DFT results

formula & symmetry & theory & remark & InGeGaTe3–InGeGaSe3 mixing energy (I4mm endmembers as reference) [meV/atom] \\
\hline
In2Ge2Ga2Te3Se3 & Amm2 & WC & doubtful: it includes the strain energy of another functional's geometry & 14.12 \\